compound	space group	theory	remark	formation energy per atom [eV/atom]
SnTaSTe<sub>3</sub>	P3m1, No. 156	LDA	doubtful: it includes the strain energy of another functional's geometry	-0.27
PtNiAg<sub>2</sub>Al<sub>6</sub>	Amm2, No. 38	AM05	doubtful: it includes the strain energy of another functional's geometry	-0.30
Rb<sub>2</sub>Cd<sub>2</sub>PAs	P3m1, No. 156	PBEsol	-	-0.27
SrPd2GaP	I4mm	PBEsol	-	-0.83
Ta<sub>2</sub>Ni	I4/mmm, No. 139	RPA@r²SCAN	-	-0.07
NbMoPtNi	Pmmm, No. 47	RPA@PBEsol	doubtful: it includes the strain energy of another functional's geometry	-0.30
PbCd3SeTe3	R3m	HSE06	doubtful: it includes the strain energy of another functional's geometry	-0.53
Mg<sub>5</sub>Pt<sub>6</sub>Al	Immm, No. 71	r2SCAN	-	-0.96
PbZrO3	R-3c	MACE-MPA-0 (machine-learned potential)	-	-2.58
Nb<sub>3</sub>CrAl<sub>2</sub>Ge<sub>2</sub>	P3m1, No. 156	PET-OMat-S (machine-learned potential)	not the ground state	-0.05
NaPb3Ta2O9	P-3m1	MACE-MPA-0 (machine-learned potential)	-	-2.08
Hf<sub>4</sub>Fe<sub>3</sub>Rh	Pmmm, No. 47	LDA	doubtful: it includes the strain energy of another functional's geometry	-0.53